Computed values

formula	symmetry	case	method	remark	result
MgZnF2	R-3m, rhombohedral	-	HSE06	-	theoretical band gap E_g 0.00 eV
NaSO4 (001) surface	P-1, triclinic	t_film = 5.8 Å	HSE06	-	surface formation energy 0.21 J/m^2
Pt7Cu5	C2, monoclinic	-	PBEsol	-	N(E) within ~0.4 eV of E_F 0.913 states/eV per atom
Y2Zn4GaAl3	P-4m2, tetragonal	neutral Y vacancy (V_Y), relative to the pure elements, supercell of 30 atoms	r2SCAN+SOC	doubtful: it includes the strain energy of another functional's geometry	energy of formation 3.90 eV
BaLaCuO4	I4mm	Cd substituting for Cu, 1 in 5	r2SCAN	doubtful	energy of substitution -0.01 eV
rhodium(III) bromide	C2/m, monoclinic	sheet, 4 ML	TASK	-	conduction band minimum below the vacuum level 4.57 eV
Mg8In	I4/mmm	neutral B interstitial, 27-atom cell	r2SCAN+SOC	-	N(E) within ~0.4 eV of E_F 0.337 states/eV per atom
Ca2Ir3AuGe4	P-4m2, tetragonal	-	HSE12	-	N(E) within ~0.4 eV of E_F 0.424 states/eV per atom
Ba4Sr3CaTe8	R-3m, rhombohedral	-	TM	doubtful: it includes the strain energy of another functional's geometry	mixing enthalpy with respect to R-3m BaSrTe2 and R-3m BaCaTe2 3.742 meV atom⁻¹
Y3Au2Ga (110) surface	P4/mmm, tetragonal	t_film = 10.0 Å	PBEsol	-	electron work function 3.50 eV
Sn2Mo2S7Te	Cm, monoclinic	-	HSE06	-	N(E) within ~0.4 eV of E_F 0.202 states/eV per atom
Ta3V	Fm-3m, cubic	-	LDA	-	N(E) within ~0.2 eV of E_F 1.415 states/eV per atom; average electron speed at the Fermi level 5.018 10⁵ m/s
Y3In3ZrTe8	R-3m, rhombohedral	La atom occupying an Y lattice site (La_Y), 1 out of 6	PBEsol	-	theoretical electronic gap between occupied and empty levels 0.000 eV
In3Al2AsSb4	Imm2, orthorhombic	neutral Sb vacancy (V_Sb) (site 3 of 4), relative to the pure elements, supercell of 30 atoms	r2SCAN	-	energy of formation 3.92 eV
FrCuF3	I4/mcm, tetragonal	-	r2SCAN0	-	theoretical largest gap near E_F 3.754 eV
Zn2Si3O8	C2/m, monoclinic	neutral O vacancy (V_O) (next to 1 Si), periodic cell with 39 atoms	PBEsol	-	theoretical largest gap near E_F 2.990 eV; theoretical electronic gap between occupied and empty levels 2.990 eV